First-principles data

Crystal; Symmetry; Theory; Bulk elastic modulus [GPa]; lab value
boron antimonide; F-43m, No. 216; r2SCAN meta-GGA; 105; -
copper; Fm-3m, No. 225; rev-vdW-DF2; 149; bulk modulus = 140 GPa (293 K, soft)
Ta3NbCo8; P3m1, No. 156; PET-OMat-S (machine-learned potential); 210; -
Ta3Nb4N7; I4mm; PET-OMat-S (machine-learned potential); 297; -
Ca2MgH4Sb2O10; P-1, No. 2; MACE-MPA-0 (machine-learned potential); 43; -
Zr6SiGeO16; C2; rigid-ion Morse (force field); 246; -
cadmium oxide; P4_2/mnm, No. 136; GGA-PBEsol; 92; CdO (Fm-3m): bulk modulus = 140 GPa
FeNiS2; Fd-3m, No. 227; PET-OMat-S (machine-learned potential); 112; -
PbCdSeTe; R3m; PET-OMat-S (machine-learned potential); 45; -
L12 La3In; Pm-3m, No. 221; rVV10; 39; -
zinc-blende beryllium selenide; -; PBEsol+D3; 82; bulk modulus = 92.2 GPa
Hf; Fm-3m; MACE-MPA-0 (machine-learned potential); 110; Hf (hcp, P63/mmc): bulk modulus = 108 GPa
B2 HfCo; Pm-3m; PET-OMat-S (machine-learned potential); 143; -
In3Ag5O4; C2/m, No. 12; SevenNet-0 (machine-learned potential); 46; -
NbWMo2Se8; Pmm2, No. 25; rev-vdW-DF2; 48; -
Sc2YN3; I4/mmm, No. 139; SevenNet-l3i5 (machine-learned potential); 172; -